Within HSE06 hybrid DFT, Ga6Sn2GeSe9 (P31m) is found to have a theoretical band gap of 1.44 eV. Ca3PbTe4 (Pmmm) was studied in HSE06 hybrid DFT, where its theoretical band gap equals 2.14 eV. Within HSE06 hybrid DFT, Ba3SrGa3Al3O12Te (R3) is found to have a theoretical band gap of 3.29 eV. Re4Os4Ge13 (C2/c) was studied in HSE06 hybrid DFT, where its theoretical band gap equals 0.98 eV. Within HSE06 hybrid DFT, TlNbO3 (Fd-3m) is found to have a theoretical band gap of 1.02 eV. Within HSE06 hybrid DFT, Ge2SiO6 (P4_2/mnm) is found to have a theoretical band gap of 4.82 eV. Co4Ga2O9 (P-3c1) was studied in HSE06 hybrid DFT, where its theoretical band gap equals 3.60 eV. Cs2Rb4O (I4/mmm) was studied in r2SCAN meta-GGA, where its theoretical band gap equals 0.00 eV. Within r2SCAN+rVV10, Cd (Fm-3m) is found to have a theoretical band gap of 0.00 eV. As measured, Cd (P63/mmc) has a band gap of 0 eV (a metal, no gap). Within r2SCAN meta-GGA, Mg5ZrTa2N8 (C2/m) is found to have a theoretical band gap of 0.88 eV. Within r2SCAN meta-GGA, TaVRe (Imma) is found to have a theoretical band gap of 0.00 eV. Ti2VB3 (Cmcm) was studied in r2SCAN meta-GGA, where its theoretical band gap equals 0.00 eV. CdZnInSbTe2 (Cc) was studied in HSE06 hybrid DFT, where its theoretical band gap equals 1.29 eV. BeAu2SiSe4 (I-4) was studied in HSE06 hybrid DFT, where its theoretical band gap equals 1.32 eV. Within r2SCAN meta-GGA, Bi3Nb3TeO14 (R3) is found to have a theoretical band gap of 2.11 eV. Within HSE06 hybrid DFT, SrLu3GaSiO9 (P2_1/c) is found to have a theoretical band gap of 5.54 eV. Within HSE06 hybrid DFT, K3Sb7O9S3 (P6_3) is found to have a theoretical band gap of 2.54 eV. As measured, it has an optical gap of 2.29 eV (cetineite, single crystal, 298 K, optical absorption threshold). Y7Ac8ScO24 (P-1) was studied in HSE06 hybrid DFT, where its theoretical band gap equals 5.89 eV. NOF3 (P6_3mc) was studied in HSE06 hybrid DFT, where its theoretical band gap equals 7.59 eV. ScHf2IrPt2SnBiSb (Imm2) was studied in HSE06 hybrid DFT, where its theoretical band gap equals 0.97 eV. Within HSE06 hybrid DFT, Sc2Ge2O7 (P4_32_12) is found to have a theoretical band gap of 5.97 eV. InSn2TeSe2 (Imm2) was studied in r2SCAN meta-GGA, where its theoretical band gap equals 0.00 eV. Within HSE06 hybrid DFT, CaAlBS4 (Ama2) is found to have a theoretical band gap of 4.07 eV. Within HSE06 hybrid DFT, Li5US5 (C2/m) is found to have a theoretical band gap of 2.60 eV. Within HSE06 hybrid DFT, GeO(SeO3) (Pnma) is found to have a theoretical band gap of 4.40 eV. ordered LaScTe0.5Se2.5 (Amm2) was studied in r2SCAN+D4, where its theoretical band gap equals 0.36 eV. Within r2SCAN meta-GGA, Ca2Zr3C2O3 (R-3m) is found to have a theoretical band gap of 0.00 eV. ordered CdSe0.25S0.75 (R3m) was studied in HSE06 hybrid DFT, where its theoretical band gap equals 1.71 eV. Na5InSe4 (Pbca) was studied in HSE06 hybrid DFT, where its theoretical band gap equals 2.81 eV. Within HSE06 hybrid DFT, KNaSb2Se4 (P-1) is found to have a theoretical band gap of 1.74 eV. Within HSE06 hybrid DFT, CsBa2I5 (Cmcm) is found to have a theoretical band gap of 4.87 eV. Hf2CN (Fd-3m) was studied in r2SCAN meta-GGA, where its theoretical band gap equals 0.00 eV.